DFT results

Pa2O4F (R-3m)
functional: r2SCAN meta-GGA
absorption of a small sphere in water (400 to 700 nm): 0.88 μm²/μm³
absorption of a small sphere in water (700 to 1350 nm): 7.1 μm²/μm³

CaPd2Zn2 (I4/mmm)
functional: r2SCAN meta-GGA
absorption of a small sphere in water (400 to 700 nm): 27 μm²/μm³
absorption of a small sphere in water (700 to 1350 nm): 3.4 μm²/μm³

NbRh3Sn2 (Imma)
functional: r2SCAN meta-GGA
absorption of a small sphere in water (400 to 700 nm): 11 μm²/μm³
absorption of a small sphere in water (700 to 1350 nm): 4.6 μm²/μm³

HfTa5Mo4 (P4/mmm)
functional: r2SCAN meta-GGA
absorption of a small sphere in water (400 to 700 nm): 13 μm²/μm³
absorption of a small sphere in water (700 to 1350 nm): 4.8 μm²/μm³

HfNbV4 (F-43m)
functional: r2SCAN meta-GGA
absorption of a small sphere in water (400 to 700 nm): 9.8 μm²/μm³
absorption of a small sphere in water (700 to 1350 nm): 3.8 μm²/μm³

Sc6P2S (P21/c)
functional: r2SCAN meta-GGA
absorption of a small sphere in water (400 to 700 nm): 18 μm²/μm³
absorption of a small sphere in water (700 to 1350 nm): 8.6 μm²/μm³

Zr2PdAu (P4/mmm)
functional: r2SCAN meta-GGA
absorption of a small sphere in water (400 to 700 nm): 28 μm²/μm³
absorption of a small sphere in water (700 to 1350 nm): 3.5 μm²/μm³

double perovskite Ba2LuIrO6
functional: r2SCAN meta-GGA
absorption of a small sphere in water (400 to 700 nm): 11 μm²/μm³
absorption of a small sphere in water (700 to 1350 nm): 0.98 μm²/μm³

Ti5Ge2Sb (I4/mcm)
functional: r2SCAN meta-GGA
absorption of a small sphere in water (400 to 700 nm): 15 μm²/μm³
absorption of a small sphere in water (700 to 1350 nm): 6.3 μm²/μm³

RbMnSe2 (I-4m2)
functional: r²SCAN+rVV10
absorption of a small sphere in water (400 to 700 nm): 4.0 μm²/μm³
absorption of a small sphere in water (700 to 1350 nm): 22 μm²/μm³

ScV2Al20 (Fd-3m)
functional: r2SCAN meta-GGA
absorption of a small sphere in water (400 to 700 nm): 9.6 μm²/μm³
absorption of a small sphere in water (700 to 1350 nm): 2.7 μm²/μm³

La4Te2S3 (Cmce)
functional: r²SCAN+rVV10
absorption of a small sphere in water (400 to 700 nm): 6.0 μm²/μm³
absorption of a small sphere in water (700 to 1350 nm): 12 μm²/μm³

Y2MgPt2 (P4/mbm)
functional: r2SCAN meta-GGA
absorption of a small sphere in water (400 to 700 nm): 21 μm²/μm³
absorption of a small sphere in water (700 to 1350 nm): 5.2 μm²/μm³

Nb2MnRu (P4/mmm)
functional: r2SCAN meta-GGA
absorption of a small sphere in water (400 to 700 nm): 7.5 μm²/μm³
absorption of a small sphere in water (700 to 1350 nm): 4.2 μm²/μm³

V3CrIr4 (Cmmm)
functional: r2SCAN meta-GGA
absorption of a small sphere in water (400 to 700 nm): 7.2 μm²/μm³
absorption of a small sphere in water (700 to 1350 nm): 3.1 μm²/μm³

CaAg6Al6 (Immm)
functional: r2SCAN meta-GGA
absorption of a small sphere in water (400 to 700 nm): 13 μm²/μm³
absorption of a small sphere in water (700 to 1350 nm): 3.5 μm²/μm³

HfCo3B (Pm-3m)
functional: r2SCAN meta-GGA
absorption of a small sphere in water (400 to 700 nm): 12 μm²/μm³
absorption of a small sphere in water (700 to 1350 nm): 4.0 μm²/μm³

Sr2Ir3Al9 (Cmcm)
functional: r2SCAN meta-GGA
absorption of a small sphere in water (400 to 700 nm): 11 μm²/μm³
absorption of a small sphere in water (700 to 1350 nm): 6.6 μm²/μm³

Y5Pd2Al4 (Pbam)
functional: r2SCAN meta-GGA
absorption of a small sphere in water (400 to 700 nm): 16 μm²/μm³
absorption of a small sphere in water (700 to 1350 nm): 5.5 μm²/μm³

La2ZrTiIr2 (Ibam)
functional: r2SCAN meta-GGA
absorption of a small sphere in water (400 to 700 nm): 14 μm²/μm³
absorption of a small sphere in water (700 to 1350 nm): 6.2 μm²/μm³

antiperovskite Fe3SnC (Pm-3m)
functional: r2SCAN meta-GGA
absorption of a small sphere in water (400 to 700 nm): 12 μm²/μm³
absorption of a small sphere in water (700 to 1350 nm): 5.8 μm²/μm³

Sc3PdAl2 (P4/mmm)
functional: r2SCAN meta-GGA
absorption of a small sphere in water (400 to 700 nm): 18 μm²/μm³
absorption of a small sphere in water (700 to 1350 nm): 4.7 μm²/μm³

MnNi4Pd (F-43m)
functional: r2SCAN meta-GGA
absorption of a small sphere in water (400 to 700 nm): 14 μm²/μm³
absorption of a small sphere in water (700 to 1350 nm): 4.7 μm²/μm³

Pd5Cu6Zn (Immm)
functional: r2SCAN meta-GGA
absorption of a small sphere in water (400 to 700 nm): 19 μm²/μm³
absorption of a small sphere in water (700 to 1350 nm): 5.1 μm²/μm³